Simulation summary

With HSE06 on r²SCAN geometries, we obtain for GaSb (F-43m) with Cd on 6.25% of the Ga sites (1.1×10²¹ cm⁻³) (periodic array of neutral dopants, at the undoped r2SCAN+rVV10 lattice, no spin-orbit coupling) (remark: not checked against measurements) a doping-induced valence band edge shift (aligned at the host cores) of 0.149 eV, a valence-band-edge spectral weight after doping of 96 %, a fraction of the valence band edge state on cadmium of 2.5 %, a ΔEC on doping (host-core aligned) of 0.109 eV, a fraction of spectral weight preserved at the conduction band edge of 89 % and a CBM weight on Cd of 0.7 %.
Calculations on AlN (P63mc) with C on 1.39% of the Al sites (6.7×10²⁰ cm⁻³) (periodic array of neutral dopants, at the undoped r2SCAN lattice, site symmetry m, no spin-orbit coupling) with LAK on r²SCAN geometries (remark: not checked against measurements; another form is close in energy, and other methods may prefer it) yield a doping-induced valence band edge shift (aligned at the host cores) of 0.020 eV, a valence-band-edge spectral weight after doping of 89 %, a fraction of the valence band edge state on carbon of 0.0 %, a spin splitting at the top of the valence band (E_minority − E_majority) of 0.000 eV, a ΔEC on doping (host-core aligned) of -0.123 eV and a fraction of spectral weight preserved at the conduction band edge of 74 %.
With HSE06 on r²SCAN geometries, we obtain for F-43m AlAs containing 6.8×10²⁰ cm⁻³ of Mg_Al defects (3.12% of Al sites) (periodic neutral impurities, r2SCAN lattice of the undoped host, spin-orbit coupling neglected) (remark: not checked against measurements) a doping-induced valence band edge shift (aligned at the host cores) of 0.094 eV, a valence-band-edge spectral weight after doping of 94 %, a fraction of the valence band edge state on magnesium of 0.8 %, a ΔEC on doping (host-core aligned) of 0.048 eV, a fraction of spectral weight preserved at the conduction band edge of 99 % and a CBM weight on Mg of 0.5 %.
Calculations on α-Ga₂O₃ (R-3c) with 1.56 % of the Ga atoms substituted by W, i.e. 6.5×10²⁰ W per cm³ (periodic neutral impurities, r2SCAN lattice of the undoped host, spin-orbit coupling neglected) with LAK on r²SCAN geometries (remark: not checked against measurements) yield a doping-induced valence band edge shift (aligned at the host cores) of -0.017 eV, a valence-band-edge spectral weight after doping of 98 %, a fraction of the valence band edge state on tungsten of 0.1 %, a spin splitting at the top of the valence band (E_minority − E_majority) of 0.005 eV, a ΔEC on doping (host-core aligned) of 0.044 eV and a fraction of spectral weight preserved at the conduction band edge of 98 %.
Calculations on diamond (Fd-3m) with Bi on 0.781% of the C sites (1.4×10²¹ cm⁻³) (periodic array of neutral dopants, at the undoped r2SCAN lattice, no spin-orbit coupling) with HSE06 on r²SCAN geometries (remark: not checked against measurements; its carriers are neither clearly free nor bound) yield a doping-induced valence band edge shift (aligned at the host cores) of 0.188 eV, a valence-band-edge spectral weight after doping of 78 %, a fraction of the valence band edge state on bismuth of 7.9 %, a ΔEC on doping (host-core aligned) of -0.153 eV, a fraction of spectral weight preserved at the conduction band edge of 90 % and a CBM weight on Bi of 9.7 %.
With LAK on r²SCAN geometries, we obtain for GaN (P63mc) with As on 1.39% of the N sites (6.1×10²⁰ cm⁻³) (periodic array of neutral dopants, at the undoped r2SCAN lattice, no spin-orbit coupling) (remark: not checked against measurements) a doping-induced valence band edge shift (aligned at the host cores) of 0.054 eV, a valence-band-edge spectral weight after doping of 94 %, a fraction of the valence band edge state on arsenic of 8.8 %, a ΔEC on doping (host-core aligned) of 0.037 eV, a fraction of spectral weight preserved at the conduction band edge of 98 % and a CBM weight on As of 0.4 %.
With TASK on r²SCAN geometries, we obtain for 4H-SiC (P63mc) with Pb on 1.56% of the Si sites (7.6×10²⁰ cm⁻³) (periodic array of neutral dopants, site beside 4 C (hexagonal), at the undoped r2SCAN lattice, site symmetry 3m, no spin-orbit coupling) (remark: not checked against measurements; another form is close in energy, and other methods may prefer it) a doping-induced valence band edge shift (aligned at the host cores) of 0.031 eV, a valence-band-edge spectral weight after doping of 90 %, a fraction of the valence band edge state on lead of 2.6 %, a ΔEC on doping (host-core aligned) of 0.019 eV, a fraction of spectral weight preserved at the conduction band edge of 94 % and a CBM weight on Pb of 1.2 %.
Calculations on α-Ga₂O₃ (R-3c) with 1.56 % of the Ga atoms substituted by Hf, i.e. 6.5×10²⁰ Hf per cm³ (periodic neutral impurities, r2SCAN lattice of the undoped host, spin-orbit coupling neglected) with TASK on r²SCAN geometries (remark: not checked against measurements) yield a doping-induced valence band edge shift (aligned at the host cores) of -0.029 eV, a valence-band-edge spectral weight after doping of 97 %, a fraction of the valence band edge state on hafnium of 0.0 %, a ΔEC on doping (host-core aligned) of 0.012 eV, a fraction of spectral weight preserved at the conduction band edge of 99 % and a CBM weight on Hf of 0.3 %.